Calculated properties

formula, system, theory, remark, "core-level Mo 3d5/2 binding energy (from the Fermi level, calibrated to one measured line) [eV]", core-level Mo 3d5/2 binding-energy shift (relative to the substrate's own line) [eV]
Mo(110) surface with a 1/2 ML (2×1) oxygen overlayer in threefold sites, "surface Mo atom (bonded to O and 10 Mo, and to O and C of the adsorbate; 1.2 Å below the adsorbate-free surface's top heavy atom; one of 2 alike) beside intact adsorbed RuCpEt(CO)2, coverage = 0.89/nm2", PBEsol ΔSCF on r2SCAN+rVV10 geometries, "its lab check passed, but had no case like this", 228.14, 0.24